Simulation summary

DFT-r2SCAN predicts that interstitial Ge (Ge(i)) diffusion in C1 Zr1 (Fm-3m) has a Bader charge of Ge (in the lowest state) of -0.89 e, a magnetic moment of Ge (in the lowest state) of 0 μB, a relaxation volume (in the lowest state) of 20.0 Å³, a shortest Ge-C distance (in the lowest state) of 2.12 Å and a shortest Ge-Zr distance (in the lowest state) of 2.54 Å.
ωB97M-V/SMD//B3LYP-D4 predicts that the second transition state in the aqueous oxidation of the Si-Si bond of Si(OH)2-Si on an edge of a ten-atom cage cut from silicon and capped with H, as on a (100) face (a cluster model of silicon) by H2SO5 (3 further explicit waters, etchant at 1 mol/L, its parts already together, multistep oxidation; at this point: Si-O forms, Si-Si breaks, O-O breaks and 2 H transfers) has a Si-Si Wiberg bond order (bond to the leaving group) of 0.74, an intrinsic atomic orbital charge on the central Si of 1.13 e and an intrinsic atomic orbital charge on the leaving Si of 0.03 e.
HSE06 ΔSCF on r²SCAN+rVV10 geometries gives a C atom (in a molecule with no bond to the surface; bonded to 2 H and 2 C; one of 2 alike) of intact adsorbed butanal on silylated SiO2 (α-cristobalite, (101) face) with 2.4 –OSi(CH₃)₃ and 2.4 residual OH per nm² (areal coverage of 0.61 per square nanometer) (remark: not checked against measurements; one of several forms of this termination; at best metastable, as a reacted form is lower) a core-level C 1s binding-energy shift (relative to C bonded to 2 H and 2 C in gaseous butanal, a mean over 2 such atoms) of -0.90 eV.
HSE06 on r²SCAN+rVV10 geometries predicts that polar orthorhombic (Pca21) HfO2 with La on 6.25% of the cation sites and compensating vacancies on 1.56% of the O sites ((111) film at -3% biaxial strain, one quasi-random Hf30La2O63 cell, uniform polarization reversal through the tetragonal structure) (remark: not checked against measurements; the tetragonal structure is distorted; the reversed state isn't stable) has a barrier to reach the tetragonal phase of 9.4 meV per formula unit.
one-shot HSE06 on r²SCAN+rVV10 orbitals and geometries predicts that a free-standing (001) film of 4 cation layers cut from antipolar orthorhombic (Pbca) HfO2 (indexed on a 10.0 × 5.2 × 5.0 Å cell, bare) (remark: not checked against measurements; it may have no barrier to the lower form; only metastable) has a surface energy (mean of both faces) of 1.7 J/m² and an energy relative to the bulk monoclinic (P21/c) phase of 766.2 meV per cation.
r²SCAN+rVV10 predicts that In/Rh(111) (single adatom) (not reacted with the substrate) (remark: this method missed its lab check; the slab's magnetism may be an artefact) has a binding energy against the free atom (positive if bound) of 3.73 eV.
RPBE ΔSCF on r²SCAN+rVV10 geometries gives a C atom (bonded to 3 H and Si; one of 2 alike) of intact adsorbed SiMe2Cl2 on Ir(111), with a quarter layer of O in fcc hollows (2×2) (coverage 0.98 per nm²) (remark: not checked against measurements; at best metastable, as a reacted form is lower) a core-level C 1s binding-energy shift (relative to C bonded to 3 H and Si in gaseous SiMe2Cl2, after adding the adsorbate-free surface's work function) of -0.83 eV.
r²SCAN+rVV10 predicts that a short-circuited capacitor of tetragonal P4mm KNbO3(001) with Ir-terminated IrAl(001) electrodes (16 cation planes thick, ending in NbO2 below and KO above, CsCl-type IrAl strained to fit the film, abrupt single-domain model, polarized toward the top interface, reached by spontaneous reversal from the opposite polarity, planes counted from the interface that the polarization points away from) (remark: not checked against measurements; the electrode is strained by up to 6.1%) has a density of states at the Fermi level in cation plane 7 of 0.0012 per eV per cation, a density of states at the Fermi level in cation plane 8 of 4.1e-05 per eV per cation, a density of states at the Fermi level in cation plane 9 of 0.0033 per eV per cation, a density of states at the Fermi level in cation plane 10 of 0.00013 per eV per cation, a density of states at the Fermi level in cation plane 11 of 0.013 per eV per cation and a density of states at the Fermi level in cation plane 12 of 0.00043 per eV per cation.
r²SCAN+rVV10 predicts that the Wulff shape of tetragonal (P42/nmc) Hf0.5Zr0.5O2 (indexed on the primitive cell, with water at a chemical potential of -1.0 eV from a free molecule's energy at 0 K, built from the faces (001), (100), (101), (110), (112)) (remark: not checked against measurements) has an area share of the (001) faces of 4 % and an area share of the (100) faces of 7 %.
ωB97M-V/SMD//B3LYP-D4 gives F⁻ attack on a SiH2(GeH3)-OH cluster representing SiGe with Si–O bond rupture in aqueous medium (3 additional explicit water molecules, 1 M etchant, associative mechanism) (remark: this method missed its lab check) a Gibbs energy of the reactant complex relative to the separated reactants (25 °C) of 21.2 kJ/mol and a Gibbs energy of the intermediate relative to the separated reactants (adduct, 25 °C) of 30.2 kJ/mol.
RPBE//rev-vdW-DF2 gives the reaction CH2N(CH2)CH2* → CH2N(CH)CH2* + H* on Pt(111) (remark: not checked against measurements) a reaction energy (each species adsorbed separately) of 1.04 eV.
DFT-HSE06 gives the B(Si)-V(Si) associate in zincblende SiGe (ordered compound, not a random alloy, M_tot(q = -2) = 1 μB, M_tot(q = -3) = 0 μB) (remark: the spin is unsure; the same atoms are lower as another defect; the pair isn't bound at some charges; such energies were too low in their lab check) a vertical photoionization energy (electron release from charge -3) of 0.23 eV and a vertical emission energy if radiative (hole capture at charge -3) of 0.87 eV.
DFT-r2SCAN predicts that an O atom (bonded to 4 In; 3.66 Å from the defect) at an O vacancy holding one H (charge +1; as H on metal; the missing O was bonded to 3 In and 1 Ga; nearest metals In at 2.2 Å, In at 2.2 Å, In at 2.2 Å, Ga at 2.3 Å and Ga at 4.0 Å) in a-InGaO (In:Ga = 2:1) (remark: such values missed their lab check; a learned potential made the glass) has a quadrupole coupling C_Q of ¹⁷O of -2.04 MHz and a field-gradient asymmetry η of 0.21.
DFT-HSE06 predicts that a vanadium substitutional on Al in corundum (Al2O3) (charge +1, spin 1/2, about C1 symmetry, nucleus: O with 3 Al at 1.87 to 2.00 Å and 1 V at 2.00 Å, 2.0 Å from the atom with the most spin) has a principal ¹⁷O hyperfine value (smallest in size) of 2.19 MHz, a principal ¹⁷O hyperfine value (middle in size) of 3.68 MHz, a principal ¹⁷O hyperfine value (largest in size) of -6.70 MHz and a core-polarization part of the isotropic ¹⁷O hyperfine coupling of 0.77 MHz.
PBEsol (partly with r²SCAN force constants) + T-matrix and Boltzmann transport predicts that a Rh(In) center in Ga1 In1 O4 Zn1 (R3m) (ordered cell, neutral defect density 1e20 cm⁻³) (remark: the same calculation in r2SCAN missed its lab check; the real, disordered material conducts heat much less well) has a lattice thermal conductivity at 300 K (perpendicular to c) of 24.2 W/(m K) and a lattice thermal conductivity at 300 K (along c) of 16.1 W/(m K).
DFT-HSE06 predicts that a Mn(Ti) center in rutile TiO2 (P4_2/mnm) (charge +1, spin 2, about C1 symmetry, nucleus: Mn with 6 O at 1.86 to 1.96 Å, part of the defect and with the most spin) (remark: a lower, rearranged state exists) has a net spin on the atom (in its Voronoi cell) of 2.864 electrons, a net s spin on the atom (in its PAW sphere) of 0.013 electrons, a net p spin on the atom (in its PAW sphere) of 0.023 electrons and a net d spin on the atom (in its PAW sphere) of 2.833 electrons.